formula  symmetry  system  functional  result  lab value
double perovskite Ba2SmSbO6  -  -  r²SCAN  calculated density 6.86 g/cm³; ΔE vs. competing phases -90 meV per atom  density 6.901 g/cm³
Tl4RhRu3O14  Pmma  -  r²SCAN  calculated density 9.04 g/cm³; ΔE vs. competing phases -15 meV per atom; cohesive energy Ec 4.31 eV per atom; density of states at the Fermi level 0.29 per eV per atom  -
W4GeSi5  #51  (001) face  r²SCAN  workfunction 4.39 eV  -
LiW8Si16N32  Cm  -  r²SCAN  atomic volume 10.9 Å³/atom  -